Calculations on a C atom (in C12H15HfS; bonded to 3 C and Hf; one of 2 alike) of the adsorbed product of the step O-Hf(MeCp)2(OMe)* + H2S → O-Hf(MeCp)2(SH)* + MeOH (earlier: Hf(MeCp)2Me(OMe) binds at O-H and loses Me as CH4) on α-cristobalite SiO2(101) with 4.9 single silanols per nm² (coverage 0.61 per nm²) with PBEsol ΔSCF on r²SCAN+rVV10 geometries (remark: not checked against measurements; the product may have lower forms) yield a core-level C 1s binding-energy shift (relative to C bonded to 3 C and Hf in gaseous Hf(MeCp)2Me(OMe)) of 0.29 eV.

Calculations on a C atom (in C2H5N; bonded to 3 H and N) of the adsorbed product of the step NMe2* → MeN=CH2* + H* (earlier: NMe2 is adsorbed alone) on bare Ru(0001) (coverage 0.99 per nm²) with PBEsol ΔSCF on r²SCAN+rVV10 geometries (remark: not checked against measurements; the product may have lower forms) yield a core-level C 1s binding-energy shift (relative to C bonded to 3 H and N in gaseous HNMe2, after adding the adsorbate-free surface's work function) of -1.32 eV.